Computed values

cubic Mn4C (Pm-3m, #221), cell parameters taken from Mn4N | HSE06 | density of states within about 0.2 eV of the Fermi level: 0.538 states/eV per atom | spin polarisation near the Fermi level: -54.12 % | shear modulus (Hill average): 51.61 GPa | Young's modulus (Hill average): 132.3 GPa | elastic constant C11: 135.2 GPa | elastic constant C12: 83.74 GPa
trigonal Au2In2Sb (P-3m1, #164), (0001)-plane biaxial strain: +2%, cell clamped out of plane | r2SCAN (remark: doubtful) | density of states within about 0.2 eV of the Fermi level: 0.384 states/eV per atom
alpha-molybdenum monoboride | vdW-DF2 | density of states within about 0.2 eV of the Fermi level: 0.371 states/eV per atom
Ti2TaSe2Te4 (P3m1) | PBEsol | density of states within about 0.2 eV of the Fermi level: 0.786 states/eV per atom